DFT-r2SCAN predicts that InGaAl6B4As12 (P1, No. 1) (remark: doubtful: it includes the strain energy of another functional's geometry) has an energy of mixing from GaAl3B2As6 and InAl3B2As6 in the Cm structure of 1.217 meV/atom.